Simulation summary

Q: What does r2SCAN+SOC give for the (001) CaSn2Te3 surface (space group No. 71) (13.4 Å film)?
A: The ionization energy is 4.82 eV.

Q: What does PBEsol give for the (110) Sr2RuH6 surface (space group No. 225) (8.0 Å film)?
A: The ionization energy is 3.95 eV.

Task: estimate the rMS-RPBEl result for an ultrathin sheet of Pt3TeS4Se (space group No. 146) (1 layer) (remark: doubtful).
Answer: ionization energy 5.37 eV

Q: What does HSE06 give for the (11-20) RbMgRhCl6 surface (space group No. 149) (9.4 Å film)?
A: The ionization energy is 7.77 eV.

Task: estimate the WC result for the (100) SrSnS2 surface (space group No. 31) (8.3 Å film).
Answer: ionization energy 4.42 eV

Task: estimate the r2SCAN result for the (001) surface of Li2O (space group Pnma) (14.6 Å film).
Answer: ionization energy 3.99 eV

Task: estimate the PBEsol result for the (010) Ga2AlB2P5 surface (space group No. 8) (3.5 Å film).
Answer: ionization energy 5.63 eV

Q: What does PBEsol give for the (100) SbAlTe3 surface (space group No. 2) (8.1 Å film)?
A: The ionization energy is 5.26 eV.

Task: estimate the optB88-vdW result for the (11-20) CsAuF6 surface (space group No. 148) (8.0 Å film).
Answer: ionization energy 8.92 eV

Q: What does LDA+U give for the (110) K2PuCl6 surface (space group No. 12) (11.7 Å film) (remark: doubtful: the cells may differ in a second way, such as a distortion that only some of them made, so their differences needn't come from the stated change)?
A: The ionization energy is 7.69 eV.

Task: estimate the r2SCAN+D3(BJ)-ATM result for the (110) Mg2GeSiN4 surface (space group No. 31) (8.4 Å film).
Answer: ionization energy 4.64 eV

Task: estimate the r2SCAN result for the (010) Rb5ClI4 surface (space group No. 71) (10.8 Å film).
Answer: ionization energy 5.72 eV

Task: estimate the r2SCAN+rVV10 result for the (100) Cd2Zn3S4Se surface (space group No. 44) (7.9 Å film).
Answer: ionization energy 6.13 eV

Task: estimate the r2SCAN+rVV10 result for the (001) surface of Sn2Se3 (space group Pnma) (7.1 Å film).
Answer: ionization energy 5.70 eV

Q: What does HISS give for the (001) surface of LuPO4 (space group I41/a) (13.7 Å film)?
A: The ionization energy is 9.20 eV.

Task: estimate the WC result for the (110) LiTlSe2 surface (space group No. 122) (10.5 Å film).
Answer: ionization energy 5.89 eV

Q: What does rVV10 give for an ultrathin sheet of Ga6Te4SeS (space group No. 8) (1 layer) (remark: doubtful)?
A: The ionization energy is 5.46 eV.

Task: estimate the SCAN result for the (010) Sr2CaP4 surface (space group No. 43) (12.8 Å film).
Answer: ionization energy 3.41 eV

Q: What does HSE06 give for the (001) surface of Sc2GeTe4 (space group P-1) (19.2 Å film)?
A: The ionization energy is 5.25 eV.

Task: estimate the PBEsol result for the (010) arsenopyrite-type FeAsTe surface (12.1 Å film).
Answer: ionization energy 5.03 eV

Q: What does PBEsol give for the (100) Tl2HgGeTe4 surface (space group No. 121) (8.3 Å film)?
A: The ionization energy is 5.14 eV.

Q: What does r2SCAN give for the (100) K4AgCl5 surface (space group No. 79) (14.3 Å film)?
A: The ionization energy is 5.35 eV.

Q: What does HSEsol give for the (100) BeCd3S4 surface (space group No. 121) (5.6 Å film)?
A: The ionization energy is 6.34 eV.

Task: estimate the r2SCAN result for the (110) surface of AgSnSb (space group F-43m) (7.1 Å film).
Answer: ionization energy 4.35 eV